Simulation summary

A B-for-C substitution (site 1 of 2) in monoclinic Si5C2Ge3 (Cm) (1 of 6 replaced) was studied in PBEsol, where its substitution energy equals -1.43 eV.
An As-for-Te substitution (site 1 of 2) in a sheet of GeSb2Se2Te2 (1 of 8 replaced) was studied in r2SCAN+rVV10, where its substitution energy equals 0.51 eV.
A Bi-for-Ti substitution in trigonal TiMoS3Se (P3m1) (1 of 4 replaced) was studied in MACE-MPA-0 (machine-learned potential) (remark: doubtful: it includes the strain energy of another functional's geometry), where its substitution energy equals 4.32 eV.
P substituting for Cl in ZrCl3 (P63/mcm) (1 in 18) was studied in PET-OMat-S (machine-learned potential) (remark: doubtful: it includes the strain energy of another functional's geometry), where its substitution energy equals 2.40 eV.
A Sn-for-Al substitution (site 2 of 2) in trigonal GaAl2N3 (P3m1) (1 of 8 replaced) was studied in MACE-MPA-0 (machine-learned potential), where its substitution energy equals 3.71 eV.
Within PET-MAD-S 1.6 (machine-learned potential), a Ta-for-La substitution (5-fold site) in tetragonal La2Bi (I4/mmm) (1 of 20 replaced) is found to have a substitution energy of 4.50 eV.
A Se-for-As substitution in pyrite-type PdAs2 (1 of 16 replaced) was studied in PET-OMAD-S (machine-learned potential), where its substitution energy equals -0.22 eV.
Within PBEsol, Al substituting for Si (next to 2 Ge, 3 Si, 2 V and 3 W) in VW2Ge3Si3 (Cm) (1 in 9) is found to have a substitution energy of 0.33 eV.
A B-for-C substitution in V2AlC MAX phase (P63/mmc) (1 of 8 replaced) was studied in PBEsol, where its substitution energy equals 0.81 eV.
Within r2SCAN, a Cl-for-S substitution in trigonal CdZnSSe (P3m1) (1 of 9 replaced) is found to have a substitution energy of 0.99 eV.
Within PBE, a Bi-for-Si substitution (site 4 of 5) in trigonal Ge7Si5 (P3m1) (1 of 15 replaced) is found to have a substitution energy of 1.20 eV.
Within r2SCAN, Cu substituting for Zn in Mg2ZnO3 (P-3m1) (1 in 6) is found to have a substitution energy of 2.10 eV.
A Cl-for-Se substitution in trigonal Al4SeS3 (P3m1) (1 of 4 replaced) was studied in PBE+D3(BJ), where its substitution energy equals 0.25 eV.
A Pb-for-Bi substitution in cubic Ag3Bi (Pm-3m) (1 of 8 replaced) was studied in LDA, where its substitution energy equals -0.03 eV.
Within PW91, a N-for-C substitution (next to 1 Nb and 3 Si) in trigonal NbSi2C3 (P3m1) (1 of 12 replaced) (remark: doubtful: it includes the strain energy of another functional's geometry) is found to have a substitution energy of -1.47 eV.
A La-for-Y substitution (10-fold site) in tetragonal Y5Ir3 (P4/ncc) (1 of 20 replaced) was studied in LAK (remark: doubtful: it includes the strain energy of another functional's geometry), where its substitution energy equals 0.54 eV.